{"compound": "TiMoS3Se", "space_group": "P3m1", "system": "+0.75% isotropic strain within the (0001) plane", "method": "rev-vdW-DF2", "average DOS within approximately ±0.4 eV of the Fermi level [states/eV per atom]": 0.289, "energy difference ΔE with respect to the unstrained lattice [meV atom⁻¹]": 1.287, "average of the two in-plane principal stresses (tension taken as positive) [GPa]": 1.619}